Simulation summary

Q: What does r²SCAN give for CdZn2(PO4)2 [P-1]?
A: The V/N is 11.7 Å^3/atom.

Task: estimate the r²SCAN result for La5Rh [C2/m].
Answer: C44 6.6 GPa, C55 17.9 GPa, C66 16.4 GPa, C15 -2.6 GPa, C25 -6.5 GPa and C35 4.7 GPa

Q: What does r2SCAN+rVV10 give for RbK₂AsCl₆ [#146]?
A: The V/N is 31.4 Å^3/atom.

Task: estimate the r²SCAN result for CuGe₃P₄ [#31].
Answer: perceptual lightness L* 71, colour parameter a* -1, CIELAB b* -5 and CIELAB chroma C* 5